Calculated properties

With DFT-HSE06, we obtain for the (001) surface of La2In (Pnma) (4.9 Å film) a computed band gap of 0.00 eV.
With HSE03, we obtain for Ca2CoWO6 (Fm-3m) a computed band gap of 0.00 eV.
With DFT-HSE06, we obtain for BaScCuTe3 (Cmcm) a computed band gap of 0.92 eV.
With HSE03, we obtain for the (010) surface of Sr3Mg2Au3Sn (Amm2) (film thickness 13.5 Å) a computed band gap of 0.00 eV.
With PBEsol+DMFT, we obtain for Mn2Fe2PdNi (Amm2) a computed band gap of 0.00 eV.
Calculations on the (110) surface of Y2RuNi (Fm-3m) (7.1 Å film) with DFT-HSE06 yield a computed band gap of 0.00 eV.
Calculations on RhPd3As8 (R-3) with DFT (LDA) yield a computed band gap of 0.00 eV.
With rev-vdW-DF2, we obtain for HfZrAsP (P-3m1) a computed band gap of 0.00 eV.
With DFT-r2SCAN, we obtain for Ca6SnSiO2 (Pmma) (remark: doubtful: the gap is so narrow that the bands may be crossed or inverted) a computed band gap of 0.14 eV.
Calculations on the (11-20) surface of ScInSe2 (R3m) (film thickness 5.7 Å) with DFT-HSE06 yield a computed band gap of 1.64 eV.
Calculations on a slab model of the (11-20) surface of MgZn3Te4 (ca. 11 Å thick, outermost tellurium exchanged for selenium) with DFT-PBEsol yield a computed band gap of 1.98 eV.
Calculations on the (111) surface of Sc3Sn (Pm-3m) (film thickness 5.1 Å) with DFT-PBEsol yield a computed band gap of 0.00 eV.
Calculations on the (10-11) surface of Mg3Pd4Al2 (P-3m1) (film thickness 10.3 Å) with DFT-r2SCAN yield a computed band gap of 0.00 eV.
With B1WC, we obtain for Rb2SbSnH (P21/m) a computed band gap of 1.00 eV.
Calculations on AgHS (Ama2) with HSE12s yield a computed band gap of 2.19 eV.
Calculations on the (001) surface of BaSr2Pd (Cmcm) (15.5 Å film) with DFT-HSE06 yield a computed band gap of 0.00 eV.